Simulation summary

With PBE+U, we obtain for CsMnO3Tl in Cmcm a net magnetic moment μ of 0.00 μ_B/atom.